DFT results

r2SCAN gives the Zn impurity in a Σ7 [-111](321) symmetric tilt boundary of BCC Mo (dopant on Mo site, 1.08 dopant atoms/nm²) a min. Zn-Mo interatomic distance, d_min of 2.54 Å, a Bader charge qB of the Zn impurity of -0.36 e and an increase in normal expansion over the pure, solute-free grain boundary of -0.04 Å.